Calculated properties

Within DD-PBE0 on HSE06 geometries, P on Si's site next to a vacancy of N in β-Si3N4 (P63/m) (charge -3, spin 1/2, on the N site with 3 Si at a mean 1.74 Å, about Cs symmetry, nucleus: N with 2 Si at 1.62 to 1.63 Å, 2.75 Å from the atom with the most spin) (remark: its atoms moved far from the named sites) is found to have a ¹⁴N Fermi contact hyperfine constant of 46.8 MHz, an axial part b of the ¹⁴N hyperfine interaction (A∥ = a_iso + 2b) of 5.53 MHz, a CQ(¹⁴N) of -1.27 MHz and a spin-up minus spin-down electron count in the atom's Voronoi cell of 0.125 electrons.
Within r2SCAN on HSE06 geometries, Si_N in wurtzite aluminum nitride (charge +2, spin 3/2, about C3v symmetry, nucleus: N with 4 Al at 1.86 to 1.91 Å, 2.94 Å from the atom with the most spin, mean of 3 alike) (remark: in a test radical the isotropic part was over 25% off the all-electron value) is found to have a ¹⁴N Fermi contact hyperfine constant of 6.80 MHz and an axial part b of the ¹⁴N hyperfine interaction (A∥ = a_iso + 2b) of 1.99 MHz.
Within hybrid DFT (HSE06), interstitial Ga in wurtzite GaN (P63mc) (charge +2, spin 1/2, about C3v symmetry, nucleus: N with 4 Ga at 1.93 to 1.95 Å, 5.85 Å from the atom with the most spin, mean of 3 alike) is found to have a ¹⁴N Fermi contact hyperfine constant of 3.16 MHz, an axial part b of the ¹⁴N hyperfine interaction (A∥ = a_iso + 2b) of 0.38 MHz, a spin-up minus spin-down electron count in the atom's Voronoi cell of 0.008 electrons, a Ns↑ − Ns↓ in the atom's PAW sphere of 0.001 electrons and a net p-electron spin within the atom's projector augmented-wave sphere of 0.005 electrons.